First-principles data

Q: What does PBE0-D3(BJ)//ωB97X-D3(BJ) give for the gas-phase dissociative ionization e⁻ + BF3(NH3) → BF3⁺ + NH3 + 2 e⁻ (remark: not checked against measurements)?
A: The thermochemical threshold energy at 0 K is 15.94 eV.

Task: estimate the r2SCAN+rVV10 result for the reaction C6H6N* + H2 → aniline + H* at a full inhibitor layer of aniline (bound by aniline + OH* → C6H6N* + H2O; 4.2 per nm²) on amorphous HfO2 with 6.7 OH per nm² (1.19 nm² cell) (remark: one patch of a glass that a learned potential made).
Answer: length of the new H-Hf bond in the product 1.91 Å

Task: estimate the RPBE result for hydrogen impurity at the CSL Σ3 (111)[1$\bar{1}$0] symmetric tilt boundary in face-centred cubic iridium (solute coverage of one atom per 0.77 nm²) (remark: the same calculation in r2SCAN missed its lab check).
Answer: segregation energy from an interstitial site in bulk Ir (negative if bound) (most stable site) 0.00 eV

Task: estimate the transition-state theory on HSE06-D3(BJ)//r2SCAN+rVV10 with a ωB97M-V cluster correction result for the reaction SiH3CH3(g) → SiH2CH3* + H* (dissociative adsorption) at the two atoms of one dimer (bare Si and bare Si) on otherwise H-passivated Si(001)-2×1 surface (2.36 nm² surface cell) (remark: r2SCAN+rVV10 missed its lab check on barriers).
Answer: log10 of the rate of crossing the barrier in s⁻¹ (from the gas at 1 Torr, per free site, 400 °C) 2.5, log10 of the rate of crossing the barrier in s⁻¹ (from the gas at 1 Torr, per free site, 600 °C) 2.3, log10 of the rate of crossing the barrier in s⁻¹ (from the gas at 1 Torr, per free site, 800 °C) 2.3, log10 of the rate of crossing the barrier in s⁻¹ (from the gas at 1 Torr, per free site, 1000 °C) 2.2, log10 of the rate constant of crossing the barrier in s⁻¹ (from the adsorbed state, 400 °C) 9.5 and log10 of the rate constant of crossing the barrier in s⁻¹ (from the adsorbed state, 600 °C) 10.0

Q: What does PBEsol on HSE06 geometries give for S on O's site in InGaZnO4 (space group P2/m) (Ga and Zn ordered in rows, charge +3, spin 1/2, on the O site with 3 In and 1 Zn at a mean 2.12 Å, about C1 symmetry, nucleus: In with 6 O at 2.13 to 2.23 Å, 3.42 Å from the atom with the most spin) (remark: this charge is never the stable one)?
A: The quadrupole coupling eQVzz/h of ¹¹⁵In is 160 MHz and the net spin on the atom (in its Voronoi cell) is -0.002 electrons.

Task: estimate the rev-vdW-DF2 result for splitting of Ru(PF$_3$)$_5$* into Ru(PF$_3$)$_4$* and PF$_3$* on the (0001) face of ruthenium with preadsorbed nitrogen at 3.8 × 10¹⁴ cm⁻² (surface cell area 1.59 nm²) (remark: this method missed its lab check on clean surfaces' barriers; the barrier may be too high, as the path starts above the reactants' lowest state; further bonds break past the saddle).
Answer: activation barrier from the adsorbed reactant 1.11 eV and energy of the transition state relative to the gas-phase reactant 0.48 eV

Q: What does ωB97M(2)//PBE0-D3(BJ) give for the gas-phase reaction SiF3(NSi2H6) → SiF3 + NSi2H6 (NSi2H6: disilylamido) (remark: not checked against measurements)?
A: The bond dissociation enthalpy at 298 K is 523.5 kJ/mol.

Q: What does ωB97M(2)//PBE0-D3(BJ) give for the gas-phase reaction Mn(thd)2 → Mn(thd) + thd (thd: 2,2,6,6-tetramethyl-3,5-heptanedionato) (remark: not checked against measurements)?
A: The bond dissociation enthalpy at 298 K is 448.9 kJ/mol.

Task: estimate the RPBE ΔSCF on r2SCAN+rVV10 geometries result for a Si atom (bonded to 2 N and 2 C) of intact adsorbed SiMe2(NMe2)2 on bare C54-TiSi2(001) (coverage 0.64 per nm²) (remark: not checked against measurements; the thin slab distorts; the surface is metastable, as it has a lower form; the hole is probably overscreened in this small cell).
Answer: core-level Si 2p3/2 binding-energy shift (relative to Si bonded to 2 N and 2 C in gaseous SiMe2(NMe2)2, after adding the adsorbate-free surface's work function) -0.09 eV

Q: What does r2SCAN-D4//PBE0-D3(BJ) give for the gas-phase reaction SeHBr → Se + HBr (remark: not checked against measurements)?
A: The reaction enthalpy at 298 K is 166.8 kJ/mol.

Q: What does B2GP-PLYP-D3(BJ)//ωB97X-D3(BJ) give for I atom loss from gaseous SnOI$_2$ to form SnOI (remark: not checked against measurements)?
A: The bond dissociation energy at 0 K is 2.01 eV.

Q: What does LDA give for wurtzite Al$_{0.75}$Sc$_{0.25}$N with 8.33% B on the cation sublattice ((0001) layer under equibiaxial strain of -3%, one Al$_{32}$Sc$_{12}$B$_4$N$_{48}$ special quasi-random cell, domain-wall-free polarity inversion through the h-BN-like layered structure)?
A: The spontaneous polarization (half the charge switched along c) is 138.1 μC/cm².

Q: What does rev-vdW-DF2//r2SCAN+rVV10 give for the reaction GeCl2(g) + H* → GeHCl2* (insertion in a surface bond) at a surface Ge atom next to Si on H-covered Si(001)-2×1 (2.36 nm² cell) (remark: not checked against measurements)?
A: The adsorption energy before reaction (negative if bound) is -0.62 eV and the reaction energy (from the separated reactants to the product) is -0.88 eV.

Task: estimate the CCSD(T)//ωB97X-D3(BJ) result for the P(OH)$_2$ + OH dissociation channel of the isolated P(OH)$_3$ molecule (remark: not checked against measurements).
Answer: bond dissociation energy at 0 K 4.52 eV

Task: estimate the binary-encounter-Bethe (BEB) theory on Hartree-Fock orbitals with an ωB97M-V threshold result for gaseous CrF3 (name: chromium trifluoride) (remark: not checked against measurements; Hartree-Fock's electronic state may differ from DFT's).
Answer: electron-impact ionization rate coefficient (Maxwellian electrons, kT = 2 eV) 1.2e-17 m³/s, electron-impact ionization rate coefficient (Maxwellian electrons, kT = 3 eV) 1.9e-16 m³/s, electron-impact ionization rate coefficient (Maxwellian electrons, kT = 5 eV) 2.3e-15 m³/s and electron-impact ionization rate coefficient (Maxwellian electrons, kT = 10 eV) 2e-14 m³/s

Q: What does transition-state theory on r2SCAN+rVV10 give for the reaction Ge-H* + SiMe3(NMe2) → Ge-NMe2* + SiHMe3 (SiMe3(NMe2) = (dimethylamino)trimethylsilane) on germanium (100) surface, 2×1 dimer reconstruction, with one hydrogen atom on each dimer atom (cell footprint 1.28 nm², gas pressure set to 10 Pa) (remark: this method missed its lab check on sticking probabilities; with estimated vibrations)?
A: The log10 of the net rate per site in s⁻¹, ignoring competing reactions (150 °C) is -16.6, the log10 of the net rate per site in s⁻¹, ignoring competing reactions (250 °C) is -13.8, the log10 of the net rate per site in s⁻¹, ignoring competing reactions (350 °C) is -11.9 and the log10 of the net rate per site in s⁻¹, ignoring competing reactions (450 °C) is -10.4.

Task: estimate the HSE06 result for interstitial oxygen near the interface of SiO$_2$ on Si$_3$N$_4$ (depth of 2.4 Å in amorphous Si$_3$N$_4$ from interface 1, 2 Si neighbor(s) in charge state 0, 2 Si neighbor(s) in charge state -2) (remark: one site in one model; a metastable level; this method missed its lab check).
Answer: transition level above valence band of amorphous Si3N4 (0/-1) 2.37 eV, transition level below conduction band of amorphous Si3N4 (0/-1) 2.07 eV, transition level above valence band of amorphous SiO2 (0/-1) 4.79 eV, transition level below conduction band of amorphous SiO2 (0/-1) 2.69 eV, transition level above valence band of amorphous Si3N4 (-1/-2) 1.48 eV and transition level below conduction band of amorphous Si3N4 (-1/-2) 2.97 eV

Q: What does LDA give for polar o-HfO$_2$ with 6.25% of the cations replaced by Ba and 3.12% of the O sites left vacant as compensation ((001) film, +2% biaxial strain, one Hf$_{30}$Ba$_2$O$_{62}$ SQS) (remark: not checked against measurements)?
A: The lattice constant a is 5.330 Å, the lattice constant b is 5.072 Å and the lattice constant c is 4.991 Å.

Q: What does B3LYP-D4/C-PCM give for the first intermediate in the aqueous cleavage of the Ge-Ge bond of Ge(GeH3)2(OH)-GeH3 (a cluster model of germanium) by OH⁻ (3 further explicit waters, etchant at 1 mol/L, associative path; at this point: adduct)?
A: The Ge-Ge distance (bond to the leaving group) is 2.441 Å.

Task: estimate the transition-state theory on r2SCAN+rVV10 result for one Ar atom in amorphous Al2SiO5 (at one cell's bottleneck, in a ring of 5 Al and 5 O atoms, centred 1.04 Å from the nearest atom of the undisturbed glass, closest contact Ar to O 2.46 Å) (remark: not checked against measurements; a learned potential made the glass; bonds of the glass change; uncertain by an order of magnitude or more; a real film may be far more permeable).
Answer: log10 of the permeability in mol/(m s Pa) (that cell's, dilute gas, 25 °C) -83.6, log10 of the permeability in mol/(m s Pa) (that cell's, dilute gas, 200 °C) -58.0, log10 of the permeability in mol/(m s Pa) (that cell's, dilute gas, 400 °C) -45.0 and log10 of the permeability in mol/(m s Pa) (that cell's, dilute gas, 900 °C) -31.9

Q: What does transition-state theory on ωB97M-V//r2SCAN+rVV10 give for the reaction O-H* + MoO2Cl2 → O-MoO2Cl* + HCl at a full inhibitor layer of trimethoxy(phenyl)silane (bound by SiPh(OMe)3 + H* → SiC8H11O2* + CH4O; 2.1 per nm²), less one molecule per cell, on amorphous SiO$_2$ with 4.1×10¹⁴ OH/cm² (cell footprint 1.45 nm², gas pressure set to 10 Pa) (remark: not checked against measurements; one patch of a glass that a learned potential made; the reference layer relaxed to a lower form; the slab has a lower form; with estimated vibrations)?
A: The Arrhenius activation energy of the reaction from the adsorbed state (400 °C) is 0.88 eV, the log10 of the rate constant of the reaction from the adsorbed state in s⁻¹ (400 °C) is 6.6, the log10 of the reverse rate constant in s⁻¹ (400 °C) is 10.0, the Arrhenius activation energy of desorption of the gaseous product (400 °C) is 0.35 eV, the log10 of the rate constant of desorption of the gaseous product in s⁻¹ (400 °C) is 12.9 and the log10 of the reaction probability per collision (400 °C) is -3.6.

Q: What does harmonic transition-state theory on rev-vdW-DF2 give for the reaction MoH2Cp2* + H* → MoH2(Cp)* + CpH* on Mo(110) (remark: this method missed its lab check on barriers; the saddle is only one stage's, and another may be higher; DFT didn't follow the whole path)?
A: The log10 of the backward rate constant in s⁻¹ (300 °C, per site at unit coverages) is 2.0.

Task: estimate the scalar-relativistic r2SCAN result for a pair of neutral Ni and As atoms in vacuum (most stable electronic state found within the spin-unrestricted approach).
Answer: expectation value of S² (0.25 Å apart) 0.75, expectation value of S² (0.3 Å apart) 0.75, expectation value of S² (0.35 Å apart) 3.75, expectation value of S² (0.4 Å apart) 3.75, expectation value of S² (0.45 Å apart) 3.75 and expectation value of S² (0.5 Å apart) 3.75

Task: estimate the ωB97M-V//ωB97X-D3(BJ) result for Zn⁺ production from gas-phase ZnS⁺ by loss of atomic sulfur (remark: not checked against measurements).
Answer: dissociation energy at 0 K 2.24 eV

Q: What does RPBE on rescaled r2SCAN geometries give for a free-standing 0.68 nm thick (100) film of Mo3Al (space group Pm-3n) (5 atomic layers, both faces Al/Mo-terminated, 300 K, current along the less conductive in-plane <100> axis) (remark: not checked against measurements; functionals differ widely on its moments)?
A: The ballistic conductance per width is 5.74 G₀/nm, the ballistic conductance per cross-sectional area is 0.648 ×10¹⁵ S/m², the ratio to the bulk's ballistic conductance per area is 1.15 and the ratio to the bulk's conductivity (at the same constant relaxation time) is 1.04.

Q: What does PBE0-D3(BJ)//ωB97X-D3(BJ) give for the gas-phase ion-pair formation e⁻ + Ta(NtBu)(OH)2 → Ta(OH)2⁻ + NtBu⁺ (rearranged) + e⁻ (remark: not checked against measurements)?
A: The thermochemical threshold energy at 0 K is 11.22 eV.

Q: What does RPBE//rev-vdW-DF2 give for dissociation of adsorbed CH$_3$CH$_2$CHC into CH$_3$CHCHC* and H* on Al-terminated RuAl(100) (remark: not checked against measurements)?
A: The reaction energy (each species adsorbed separately) is 0.06 eV.

Task: estimate the r2SCAN result for nickel monosilicide (NiSi) (space group Pnma) (MnP prototype, b < a < c setting, pure shear stress on (101) along [010], other strains free to relax) (remark: this method missed its lab check; not well converged with the k-mesh, so an early peak may not be real).
Answer: ratio of the ideal strength to the shear modulus 0.097

Task: estimate the HSE06 result for substitutional La on the In site (La$_{In}$) in cubic indium oxide (Wyckoff 24d, CN = 6 (O), d$_{avg}$ = 2.19 Å).
Answer: distance from the La atom to its nearest neighbour, O (charge +2) 2.31 Å, displacement of the La atom from the lattice site (charge +2) 0.18 Å, distance from the La atom to its nearest neighbour, O (charge 0) 2.28 Å and displacement of the La atom from the lattice site (charge 0) 0.05 Å

Q: What does r2SCAN ΔSCF on r2SCAN+rVV10 geometries give for an Al atom (bonded to 3 C, and to 3 Rh of the surface) of intact adsorbed AlMe3 on Rh(111) (clean surface) (adsorbed at an areal density of 1.01/nm²) (remark: not checked against measurements)?
A: The core-level Al 2p3/2 binding-energy shift (relative to Al bonded to 3 C in gaseous AlMe3, after adding the adsorbate-free surface's work function) is -1.45 eV, the initial-state part of the Al 2p3/2 shift (relative to Al bonded to 3 C in gaseous AlMe3, after adding the adsorbate-free surface's work function) is 1.58 eV and the final-state (screening) part of the Al 2p3/2 shift (relative to Al bonded to 3 C in gaseous AlMe3, after adding the adsorbate-free surface's work function) is -3.03 eV.

Q: What does HSE06 give for Cu on Ga's site in β-Ga2O3 (space group C2/m) (charge 0, spin 1, on the Ga site with 6 O at a mean 2.00 Å, about Cs symmetry, nucleus: Cu with 6 O at 1.94 to 2.05 Å, part of the defect and with the most spin) (remark: transition-metal guests' couplings missed their lab check; much of the isotropic part may be the PAW potential's error; the orbital term is left out, and may be large)?
A: The principal ⁶³Cu hyperfine value (smallest in size) is -278 MHz, the principal ⁶³Cu hyperfine value (middle in size) is -280 MHz, the principal ⁶³Cu hyperfine value (largest in size) is -323 MHz and the core-polarization part of the isotropic ⁶³Cu hyperfine coupling is -168 MHz.

Task: estimate the optB86b-vdW on r2SCAN geometries result for Ni diffusion by exchange with a vacancy in tantalum disilicide (TaSi$_2$) (space group P6$_2$22) (at a Ta lattice site with a paired Ta vacancy, rich limits bounded by the pure elements or by spontaneously forming vacancies, no competing compounds included) (remark: the same calculation in r2SCAN missed its lab check; an upper bound; diffusion in real samples may be far faster).
Answer: activation energy of diffusion with equilibrium vacancies (Ta-rich) 7.98 eV and activation energy of diffusion with equilibrium vacancies (Si-rich) 6.62 eV